Calculated properties

Formula; Case; Method; Remark; Static dielectric constant along a; Static ε_r along b; Total (ionic + electronic) dielectric constant in the c direction
Ruddlesden-Popper form of Sr5Zr4O13; at 0 K, fixed strain, monodomain, Cmc2_1 at zero stress, axes a ≤ b from the undistorted RP cell; r2SCAN+rVV10 with PBEsol's Born charges and ε∞; not checked against measurements; 32.0; 32.0; 23.2